According to HSE06, Be3H4Cl2 [C2, #5] has a calculated band gap of 6.69 eV.

According to HSE06, Tl2CdSiS4 [I-42m, #121] has a calculated least direct gap of 1.64 eV and a calculated band gap with spin-orbit coupling of 1.39 eV.

At the r²SCAN+rVV10 level, Fr2HgGeTe4 [I-42m] shows a shear modulus of 8.5 GPa and a Young's modulus of 22.3 GPa.

According to rev-vdW-DF2, LiPO2F2 [P-421m, #113] has a magnetic moment of 0.00 μB per atom.